Computed values

We ran r²SCAN on Mg4SrGe2 (#136) and found that its interband part of Im ε(ω) at a photon energy of 0.5 eV is 36, its interband part of Im ε(ω) at a photon energy of 0.75 eV is 21, its interband part of Im ε(ω) at a photon energy of 1 eV is 18, its interband part of Im ε(ω) at a photon energy of 1.25 eV is 23, its interband part of Im ε(ω) at a photon energy of 1.5 eV is 23 and its interband part of Im ε(ω) at a photon energy of 2 eV is 25.

We ran r2SCAN+rVV10 on BiSnIn2 (#59) and found that its interband part of Im ε(ω) at a photon energy of 3 eV is 8.3 and its interband part of Im ε(ω) at a photon energy of 5 eV is 3.2.

We ran r²SCAN on ZnRh5La2B2 (#127) and found that its interband part of Im ε(ω) at a photon energy of 3 eV is 13 and its interband part of Im ε(ω) at a photon energy of 5 eV is 12.

When IrFrO3 (#194) is calculated with r²SCAN, the interband part of Im ε(ω) at a photon energy of 0.5 eV is 0.00, the interband part of Im ε(ω) at a photon energy of 0.75 eV is 0.01, the interband part of Im ε(ω) at a photon energy of 1 eV is 0.08, the interband part of Im ε(ω) at a photon energy of 1.25 eV is 0.17, the interband part of Im ε(ω) at a photon energy of 1.5 eV is 0.16 and the interband part of Im ε(ω) at a photon energy of 2 eV is 0.18.